## BaNd<sub>2</sub>PtO<sub>5</sub> [P4/mbm], (101) surface plane, Nd-terminated, with 2 O beneath, from the bulk band edges
DFT-r2SCAN results
remark: 4f levels left out
electron affinity: 1.27 eV

## HgCdO<sub>2</sub> [R-3m], vacant O site, reservoirs: phases into which the host would decompose
r2SCAN with HSE06 band edges results
remark: further charges may be stable
formation energy with Fermi level at valence band top (charge 0): 0.69 eV

## RbGd2CuS4 [Cmcm], (100) surface, ending in RbGd2CuS4 over RbGd2CuS4
DFT-r2SCAN results
surface energy: 0.79 J/m2

## Zn<sub>2</sub>GeSiAs<sub>4</sub> [I-4], (001) surface plane, terminated by a half-occupied layer of ZnGe, with 2 As beneath
DFT-r2SCAN results
mean surface energy: 1.02 J/m²
empty surface states below conduction bottom: 0.64 eV
mean tensile surface stress averaged over directions: 0.5 N/m